According to r2SCAN meta-GGA, BeTe (#216) (in shear on (111) along [-1-12], other stresses relaxed) has a strain normal to the plane (at 21% shear strain) of 2.3 %, a strain normal to the plane (at 24.5% shear strain) of 3.3 %, a strain normal to the plane (at 28% shear strain) of 4.6 %, a strain normal to the plane (at 29.8% shear strain) of 5.6 %, a strain normal to the plane (at 30.6% shear strain) of 6.2 % and a strain normal to the plane (at 31.5% shear strain) of 7.1 %.
According to r2SCAN meta-GGA, the Va_O-Va_O complex in rhombohedral LaAlO3 (charge 0) (remark: such values missed their lab check, which had only other elements) has an initial-state La 3d binding-energy shift from the perfect crystal (mean over 2 atoms 3.6 Å from the defect's centre) of -0.22 eV.
According to harmonic transition-state theory on r2SCAN+rVV10//rev-vdW-DF2, the reaction SiH3N(CH3)2* → N(CH3)2* + SiH3* on Si-terminated CoSi2(111) precovered with 6.3 CH2CHCH2 per nm² (1.12 nm² cell) (remark: the same calculation in rev-vdW-DF2 missed its lab check on clean surfaces' barriers; the barrier may be too high, as the path starts above the reactants' lowest state; the surface itself rearranges; the layer rearranges into a higher form than its reference, and a lower one may exist; the search may have missed a lower arrangement of the layer; the barrier may be too low, as DFT didn't follow the whole path; a lower path may have been missed; may be too fast, as any rise to the separated fragments isn't counted) has a log10 of the reaction probability per collision from the gas (300 °C, if the layer doesn't block it) of -71.2.
At the HSE06 hybrid DFT level, an Al_Mo center in 2H-MoS2 (#194) (remark: a lower state may be missing; not checked against measurements) shows a transition level below conduction band (-1/-2) of 0.47 eV.
At the HISS + transition-state theory with a kT/h prefactor level, a Si dangling bond (three O back bonds) near the SiO2/Si(001) interface (model 3) (3.6 Å into the amorphous SiO2 from interface 2, total charge 0, reaction: Si• + H2O → Si-OH + H) (remark: one path at one site in one model; the bonds that change differ from those named; the products have a lower arrangement; not checked against measurements) shows a log10 of the zero-point-corrected reverse rate per second (at 125 °C) of -0.4 and a log10 of the zero-point-corrected reverse rate per second (at 400 °C) of 5.3.
According to DFT (PBEsol), a C_Se center in zinc-blende ZnSe (charge -2) has an on-site force constant of C (in any direction) of 16.2 eV/Å².
At the r2SCAN meta-GGA level, an O atom (of a hydroxyl; neighbours Ga at 1.97 Å (which has 5 O), In at 2.22 Å (6 O), In at 2.47 Å (6 O); H at 0.975 Å; 0.97 Å from the defect) at interstitial H (charge +1; as a hydroxyl; nearest metals Ga at 2.4 Å, In at 2.6 Å, Ga at 2.7 Å, Ga at 2.7 Å and In at 3.2 Å) in amorphous In-Ga-Zn-O (In:Ga:Zn = 3:2:1) (remark: such values missed their lab check; a learned potential made the glass; the sign means little, as η is near 1) shows a quadrupole coupling C_Q of ¹⁷O of -5.90 MHz and a field-gradient asymmetry η of 0.87.
According to LAK ΔSCF on r2SCAN geometries, a Ga atom (neighbours O at 1.87, 1.91, 1.93, 1.97 and 1.98 Å; nearest metal Ga at 2.82 Å) in amorphous Ga-Zn mixed oxide with a molar Ga-to-Zn ratio of 5:1 (defect-free, quenched sample 7) (remark: not checked against measurements; a learned potential made the glass) has a core-level Ga 2p binding-energy shift (relative to its element's mean in the defect-free film) of 0.09 eV.
At the TASK on r2SCAN+rVV10 geometries level, a short-circuited TaC(001)/Hf0.5Zr0.5O2(001)/TaC(001) heterostructure with Hf0.5Zr0.5O2 in the polar orthorhombic phase (Pca2_1) (8 cation planes thick, ordered alloy, rock-salt TaC strained to fit the film, abrupt single-domain model, polarization counted from cubic fluorite) (remark: the same calculation in r2SCAN+rVV10 missed its lab check; the electrode is strained by up to 5.3%; includes any change in the interface's bonding) shows a change in the electron barrier on polarization switching (pointing away from the electrode minus toward it) of 1.62 eV.
According to PBEsol (partly with r2SCAN force constants) + T-matrix, an Au_C center in diamond (C) (neutral, 3 unpaired electrons) (remark: not checked against measurements; leaves out scattering by the defect's spin or reorientation; from a small supercell, whose images affect the defect strongly) has a lowest resonant phonon-scattering frequency (sharp or broad, from the scattering phase shifts) of 4.5 THz.
According to HISS, a Si vacancy with added 2 H near the interface of HfSiO4 on Si(001) (3.1 Å into the Si from interface 1, the upper (001) face of Si against HfSiO4) (remark: one site in one model; includes a wider rearrangement of the stack; the defect moves or rebonds away from this site; not checked against measurements) has a passivation reaction energy (negative if exothermic) exchanging atoms with H2 molecules (Fermi level at mid-gap of Si) of -0.62 eV.
According to r2SCAN meta-GGA, a Ga atom (bonded to 4 O; 3.49 Å from the defect) at an O vacancy with one H 2.3 Å away (charge -1; as H on metal; the missing O was bonded to 2 In and 1 Zn; the metals nearest to the vacant site are In at 1.6 Å, In at 1.8 Å, Zn at 2.3 Å, Zn at 2.8 Å and Zn at 3.3 Å) in amorphous In-Ga-Zn-O (In:Ga:Zn = 2:1:2) (remark: such values missed their lab check; a learned potential made the glass; metals trap two of the electrons, and in HSE06 such forms are almost never as stable as charge +1) has a quadrupole coupling C_Q of ⁷¹Ga of 16.8 MHz and a field-gradient asymmetry η of 0.26.
At the r2SCAN meta-GGA level, Mn diffusing along the Σ11 (332)[1-10] STGB of fcc Cu (remark: this method missed its lab check) shows a migration barrier of the pair of substitutional Mn and a vacancy on Cu sites (along [1-10]) of 0.92 eV, a migration barrier of the pair of substitutional Mn and a vacancy on Cu sites (along [11-3]) of 1.57 eV and a migration barrier of the Mn interstitial or interstitialcy (along [1-10]) of 1.02 eV.
At the TASK level, an extra Br atom at the dangling bond of a C atom bound to three Si atoms near the interface of SiO2 on the (0001) and (000-1) faces of 4H-SiC (0.9 Å into the 4H-SiC from interface 2, the C face, (000-1), of 4H-SiC against SiO2) (remark: one site in one model; shallow levels aren't counted; a lower structure may be missing; its depth differs with its charge) shows a stable charge across the gap of 4H-SiC of 0.00 e.
At the DD-r2SCAN level, a N_i center in 3C-SiC (#216) (net spin 1 μB at charge +2 and 0 μB at charge +1) (remark: the spin is unsure; a lower electronic state was found) shows a transition level above valence band (+2/+1) of 0.56 eV and a transition level below conduction band (+2/+1) of 2.04 eV.
At the LAK on r2SCAN geometries level, a Zn atom (bonded to 4 O; 2.53 Å from the defect) at an O vacancy holding two H (charge +2; as one H on metal and a hydroxyl; the missing O was bonded to 4 Zn; nearest metals Zn at 1.9 Å, Zn at 2.0 Å, Zn at 2.2 Å, Zn at 2.4 Å and Zn at 2.7 Å) in amorphous In-Zn mixed oxide with a molar In-to-Zn ratio of 1:5 (remark: such values missed their lab check; a learned potential made the glass) shows a quadrupole coupling C_Q of ⁶⁷Zn of 14.3 MHz.
According to r2SCAN+rVV10//rev-vdW-DF2, solid Sn(C12H28NP2SeTe)2 (C12H28NP2SeTe has SMILES CC(C)P(=[Se])(N=P([Te-])(C(C)C)C(C)C)C(C)C) (molecular crystal, space group P21/c, 4 formula units per primitive cell) (remark: the same calculation in rev-vdW-DF2 missed its lab check on differences between like compounds) has a static sublimation energy (no vibrations) of 218.3 kJ/mol and a sublimation enthalpy at 298 K (estimated as the static energy minus 2RT) of 213.3 kJ/mol.
At the r2SCAN on HSE06 geometries level, the Y_Al-Y_Al complex in corundum (Al2O3) (charge -1, spin 1/2, about C1 symmetry, nucleus: Y with 7 O at 2.09 to 3.02 Å, part of the defect, 3.25 Å from the atom with the most spin) shows a net spin on the atom (in its Voronoi cell) of 0.257 electrons.
At the r2SCAN on r2SCAN+rVV10 geometries level, a C atom (bonded to H, O and 2 C) of intact adsorbed iPrOH on bare GaAs(110) (coverage 0.74 per nm²) shows a Bader charge of C (ground state) of 0.40 e, a Bader charge of C (with the core hole, counting its charge) of -0.62 e and an adsorbate's gain of Bader electrons with the core hole (which overstates the charge transfer) of 0.17.
According to rev-vdW-DF2, SiBr3N(CH3)2* → SiBr2N(CH3)2* + Br* on the Si/Ti-terminated C54-TiSi2(131) surface (lattice parameters a < b < c) (remark: not checked against measurements; a bond is so stretched that an adsorbate may be little more than its pieces) has a reaction energy (each species adsorbed separately) of -2.41 eV.
According to DFT (PBEsol), H_i at the 71° mixed 1/2⟨111⟩ dislocation in Ta (#229) (Burgers vector 1/2⟨111⟩, line along ⟨111⟩, glide plane (110), one defect per 8.5 Å of line) (remark: the same calculation in r2SCAN missed its lab check) has a binding energy to the dislocation (positive if they attract) of 0.18 eV.
According to HSE06 hybrid DFT, the Ca_Ga-Zn_Ga complex in wurtzite GaN (#186) (charge -1, spin 1/2, about Cs symmetry, nucleus: N with 3 Ga at 1.91 to 1.92 Å and 1 Zn at 2.00 Å, 3.11 Å from the atom with the most spin, mean of 2 alike) has a net p spin on the atom (in its PAW sphere) of 0.018 electrons.
According to rev-vdW-DF2//r2SCAN+rVV10, the ligand transfer F* + AlCl(CH3)2 → Cl* + AlF(CH3)2, which hands Cl to a top Al atom (originally bonded to 5 F; already with 2 Cl in place of as many F) on five-coordinate site of α-AlF3(01-12) (1.92 nm² cell) (remark: r2SCAN+rVV10 missed its lab check on barriers; a higher saddle may lie on the way; a lower path may exist; other bonds change too; the barrier may be largely the molecule's release from another site; the ligand ends on another atom) has an overall barrier (largest rise from any state to a later one, desorption included) of 2.45 eV.
At the optB88-vdW//rev-vdW-DF2 level, the transfer of one iodine atom from SiH2I2* to the surface, leaving SiH2I*, on Co/Si-terminated CoSi(100) with Si preadsorbed at an areal density of 13.7 nm⁻² (1.17 nm² cell) (remark: the same calculation in rev-vdW-DF2 missed its lab check on clean surfaces' barriers) shows an activation barrier from the adsorbed reactant of 0.37 eV, a reverse activation barrier from the separately adsorbed products of 1.62 eV and an energy of the transition state relative to the gas-phase reactant of -0.34 eV.
At the r2SCAN+rVV10 level, the etch step (*GeH)(*Si)2SiH + Cl2(g) → (*Si)2SiHCl + *GeHCl (Cl2 breaking the Si-Ge dimer bond) on (2×1)-reconstructed Si0.5Ge0.5(100) surface with each dimer atom terminated by one hydrogen atom (at the Si that starts bonded to H at 1.49, Si at 2.35, Si at 2.36 and Ge at 2.46 Å, whose 2.46 Å bond breaks, 1.22 nm² cell) (remark: its k-points omit Γ, so the gap may be too wide; one random arrangement of the alloy) shows a calculated gap of the thin slab with its surface states (before the step) of 1.68 eV and a calculated gap of the thin slab with its surface states (at the transition state) of 0.90 eV.
At the rev-vdW-DF2 level, an ordered monolayer of the sulfonic acid C10H5F17O3S (R-SO3H → RSO3* + ½ H2, R = 1H,1H,2H,2H-perfluorodecyl) on bare RuAl(110) surface (3.19 molecules per nm², 2 per cell) (remark: r2SCAN+rVV10's magnetism here may be an artefact) shows a number of gauche bonds in the tails of 0 per cell, a mean number of bonds to the surface of 2.5 per molecule, a mean bond length from the molecule's O to the surface's Ru of 2.21 Å and a bond length from the molecule's O to the surface's Al of 2.00 Å.
At the r2SCAN meta-GGA level, Si-doped wurtzite AlN with Si on 6.25% of cation sites and charge-compensating vacancies on 2.08% of cation sites ((0001) film at -3% biaxial strain, one quasi-random Al44Si3N48 cell, uniform polarization reversal through the layered hexagonal structure) (remark: the same calculation in r2SCAN+rVV10 missed its lab check; real films switch at far lower fields) shows an intrinsic coercive field from the path's steepest slope (forward) of 49.9 MV/cm and an intrinsic coercive field from the path's steepest slope (backward) of 50.1 MV/cm.
According to r2SCAN+rVV10, cubic rocksalt (B1) ZnO with sodium and aluminum substituting 25% and 25% of the cations, respectively (stress-free, one quasi-random Zn24Na12Al12O48 cell) (remark: the same calculation in HSE06 missed its lab check) has a calculated band gap (counting any defect levels) of 2.62 eV.
At the rev-vdW-DF2 level, AlH3(N(CH3)3) adsorbed on Al/Ni-terminated NiAl(110) precovered with 0.6 iPr-amd per nm² (1.64 nm² cell, iPr-amd: N,N'-diisopropylacetamidinate) (remark: this method missed its lab check on clean surfaces) shows an adsorption energy (negative if bound) of -1.90 eV.
At the DFT (PBEsol) level, the band of the C-H stretch of CH bonded to two C and Ru (the higher in wavenumber of 2 such; 5 modes per cell) at the reacting site after the step RuCp2 → Ru(C5H5)* + C5H5* on clean Ru(0001) surface (1.0 nm² cell) (remark: such values missed their lab check in r2SCAN+rVV10; the product may have lower forms) shows a harmonic wavenumber (intensity-weighted mean) of 3167 cm-1.
At the LC-ωPBE-D3(BJ)/SMD//B3LYP-D4 with no outer waters level, the aqueous conversion of [Ti(NH2OH)(H2O)5]³⁺ (octahedral, doublet, ligand bound by 1 O on N, protonated at amine N) to [Ti(NH2OH)(H2O)6]³⁺ (capped trigonal prismatic, doublet, ligand bound by 1 O on N, protonated at amine N) (balanced by liquid water; ligand, in any protonation state: hydroxylamine) (remark: not checked against measurements) shows a standard Gibbs energy change at 25 °C of 29.8 kJ/mol.
According to r2SCAN on HSE06 geometries, the Cu_Zn-Li_Zn complex in B4 ZnO (charge 0, spin 1, about Cs symmetry, nucleus: Cu with 4 O at 1.85 to 1.92 Å, part of the defect and with the most spin) (remark: not checked against measurements) has a quadrupole coupling eQVzz/h of ⁶³Cu of 42.7 MHz.